DFT results

perovskite-type KNbO$_3$, (110) epitaxial film at a biaxial misfit strain of 0%, R3m phase by DFT (PBEsol) (remark: not checked against measurements; one mode may be slightly unstable) → theoretical band gap 2.15 eV
lanthanum-doped rocksalt ZnO, dopant site fraction 4.17%, compensating cation-vacancy site fraction 2.08%, 0 GPa, Zn$_{45}$La$_2$O$_{48}$ quasirandom supercell, single configuration by DFT (r2SCAN) (remark: the same calculation in HSE06 missed its lab check) → theoretical band gap (counting any defect levels) 1.76 eV
polar o-Hf$_{0.5}$Zr$_{0.5}$O$_2$ co-doped on the cation sublattice with Sc (9.38%) and P (9.38%), zero stress, one Hf$_{13}$Zr$_{13}$Sc$_3$P$_3$O$_{64}$ SQS supercell, best unconstrained minimum-energy path found for switching 32 f.u. by HSE06 on r2SCAN+rVV10 geometries → theoretical band gap (at the transition state) 5.28 eV
vacancy-compensated Gd-doped Pca2₁ HfO$_2$, Gd on 6.25% of cation sites and vacancies on 1.56% of O sites, (001) thin film, in-plane biaxial strain -2%, one Hf$_{30}$Gd$_2$O$_{63}$ quasirandom supercell, homogeneous ferroelectric switching along the polar/spacer layer-exchange path by HSE06 on r2SCAN+rVV10 geometries (remark: 4f levels left out) → theoretical band gap (at the transition state) 5.28 eV